According to r²SCAN, interstitial H near the interface of SiO2 on Si0.75Ge0.25(110) strained to Si (8.5 Å into the Si0.75Ge0.25 from interface 2, bonded to 2 Si at charge +1, bonded to 1 Si at charge -1) (remark: one site in one model; shallow levels aren't counted) has a q(EF = E_VBM), Si0.75Ge0.25 of 1 e and a favored charge state under n-type-limit conditions, EF = EC of Si0.75Ge0.25 of -1 e.
According to HISS, N on Si's site near the interface of HfO2/SiO2 on Si0.75Ge0.25(001) strained to Si (2.7 Å deep in Si0.75Ge0.25, from interface 1 at its top (001) face bordering SiO2) (remark: one site in one model; shallow levels aren't counted) has a q(EF = E_VBM), Si0.75Ge0.25 of 0.00 e and a favored charge state under n-type-limit conditions, EF = EC of Si0.75Ge0.25 of -1 e.